- CuCrSrAs2 [I-4m2, #119]: r2SCAN saturation magnetisation μ_0M_s 0.34 T, spin polarization ratio at the Fermi level 100 %
- PbTlPSe4 [Pna2_1, #33]: r²SCAN+rVV10 shifted to the HSE06 gap refractive index in the long-wavelength limit 2.91, ε_∞ 8.49, index of refraction at 589 nm 3.35, birefringence Δn at long wavelengths 0.057, birefringence at a wavelength of 589 nm 0.088, threshold energy for direct absorption of 1 per micrometer 2.19 eV
- AuAsO4 [Cc, #9]: r²SCAN+rVV10 hole effective mass m_h* at 12° from [001] 2.0 m_e, hole effective mass along b 7.9 m_e, effective mass of holes at 12° to the bc-plane normal 9.2 m_e
- SnAgCl6 [C2/m, #12]: r²SCAN+rVV10 m_dh* 9.1 m_e, effective DOS N_v (T = 300 K) 6.9e+20 cm⁻³, energy separation to the next valence band of the same spin 0.10 eV
- U3O7S [Pm, #6]: r²SCAN+U E_hull 155 meV/atom, ρ_calc 7.95 g/cm³
- Rb3CeNb2O8 [P-3m1]: r²SCAN+U shifted to the HSE06 gap refractive index in the long-wavelength limit 1.75, ε_∞ 3.07, index of refraction at 589 nm 1.78, birefringence Δn at long wavelengths 0.056, birefringence at a wavelength of 589 nm 0.059, Abbe number (ν_d) 44
- C13H16N4O4S [P-1, #2]: r²SCAN+rVV10 V_zz at the S nucleus 21.3 ×10²¹ V/m², quadrupole asymmetry parameter for sulfur 0.46, magnitude of the S quadrupole coupling constant 35.8 MHz, highest-frequency S NQR line 18.5 MHz
- Ni7Sc4Ge6 [Im-3m, #229]: r2SCAN electron occupation of the 3d subshell per scandium atom 2.0, centre of gravity of the occupied Sc 3d states with respect to the Fermi energy -2.66 eV, electron occupation of the 3d subshell per nickel atom 8.9, centre of gravity of the occupied Ni 3d states with respect to the Fermi energy -2.42 eV, electron occupation of the 4s subshell per germanium atom 1.5, centre of gravity of the occupied Ge 4s states with respect to the Fermi energy -9.36 eV